First-principles data

crystal & space group & theory & remark & result \\
\hline
Ca3AuAl3Si2 & P-62m, hexagonal & r2SCAN & - & density 4.137 g/cm^3; average distance from each atom to its closest neighbor 2.786 Å; a-axis lattice constant 6.933 Å; lattice parameter c 4.381 Å; average distance from the Au site to its 9 nearest neighbors 2.826 Å \\
TaWGeSi3 & P4mm, tetragonal & HSE06 & - & lowest q = 0 optical phonon frequency ν_opt (minus sign if imaginary) 141.1 cm-1 \\
strontium bromide iodide & Pnma, orthorhombic & r2SCAN & - & mean clamped-ion dielectric constant 3.861; orientationally averaged refractive index in the long-wavelength limit 1.965 \\
HfRuSn & F-43m, cubic & PBEsol & without LO-TO splitting & highest optical phonon frequency at Γ 161 cm-1 \\
BeCdHg2Te4 & I-4, tetragonal & PBEsol & - & K0 46 GPa \\
Mg2PdO4 & Cmmm, orthorhombic & WC & - & theoretical band gap 1.7 eV \\
Ba4SbSe2Br & I4/mmm, tetragonal & HLE16 & - & effective mass of electrons 0.60 mₑ \\
Ba2ZrPdO6 & Fm-3m, cubic & LDA & doubtful & hole effective mass (harmonic mean over directions) 2.294 mₑ \\